{"formula": "Si(111) with a single hydrogen atom chemisorbed on each first-layer silicon atom", "case": "etch step Br2(g) → Br (on a further Si) + Br (on a further Si), with the surface's Si-Si parted, and Si-H formed (the first reaction of Br2 near the Ge-Si back bond of (*Si)GeBr3), simulation cell of 1.15 nm²", "xc": "transition-state theory on rev-vdW-DF2//r2SCAN+rVV10", "remark": "r2SCAN+rVV10 missed its lab check on barriers; another bond may react more easily", "base-10 logarithm of the reaction rate in s⁻¹ per unoccupied site, starting from the gaseous reactant at 1 Torr and 25 °C": -3.9, "base-10 logarithm of the reaction rate in s⁻¹ per unoccupied site, starting from the gaseous reactant at 1 Torr and 250 °C": -1.5, "base-10 logarithm of the reaction rate in s⁻¹ per unoccupied site, starting from the gaseous reactant at 1 Torr and 600 °C": -0.1, "decadic logarithm of the barrier-crossing rate constant in s⁻¹ from the adsorbed state at 25 °C": -0.4, "decadic logarithm of the barrier-crossing rate constant in s⁻¹ from the adsorbed state at 250 °C": 4.9, "decadic logarithm of the barrier-crossing rate constant in s⁻¹ from the adsorbed state at 600 °C": 7.6}
{"formula": "α-cristobalite SiO2(101) with 4.9 single silanols per nm²", "case": "reaction O-Ni(C5H5)* + H2 → O-NiH* + CpH (co-reactant's ligand exchange; following O-H* + NiCp2 → O-Ni(C5H5)* + CpH; the grafted Ni is bonded to one O of the surface), 1.63 nm² cell", "xc": "transition-state theory on r2SCAN+rVV10", "remark": "this method missed its lab check on barriers; a spin crossing wasn't calculated; the products lie above the transition state", "log₁₀ of the rate of crossing the barrier from the gas, per free site, in s⁻¹, at p = 1 Torr and T = 100 °C": -6.9, "log₁₀ of the rate of crossing the barrier from the gas, per free site, in s⁻¹, at p = 1 Torr and T = 200 °C": -4.8, "log₁₀ of the rate of crossing the barrier from the gas, per free site, in s⁻¹, at p = 1 Torr and T = 300 °C": -3.5, "log₁₀ of the rate of crossing the barrier from the gas, per free site, in s⁻¹, at p = 1 Torr and T = 400 °C": -2.5}
{"formula": "Ge(111) with a single hydrogen atom chemisorbed on each first-layer germanium atom", "case": "etch step (*Ge)GeH2F + HCl(g) → *GeH + GeH2ClF(g) (HCl breaking the last Ge-Ge back bond), simulation cell of 1.25 nm²", "xc": "transition-state theory on r2SCAN+rVV10", "remark": "this method missed its lab check on barriers", "base-10 logarithm of the reaction rate in s⁻¹ per unoccupied site, starting from the gaseous reactant at 1 Torr and 25 °C": -14.7, "base-10 logarithm of the reaction rate in s⁻¹ per unoccupied site, starting from the gaseous reactant at 1 Torr and 250 °C": -7.2, "base-10 logarithm of the reaction rate in s⁻¹ per unoccupied site, starting from the gaseous reactant at 1 Torr and 600 °C": -3.1, "decadic logarithm of the barrier-crossing rate constant in s⁻¹ from the adsorbed state at 25 °C": -10.1, "decadic logarithm of the barrier-crossing rate constant in s⁻¹ from the adsorbed state at 250 °C": -0.7, "decadic logarithm of the barrier-crossing rate constant in s⁻¹ from the adsorbed state at 600 °C": 4.3}